Simulation summary

We ran r2SCAN meta-GGA on α-zirconium and found that its states at the Fermi level is 0.76 per eV per atom.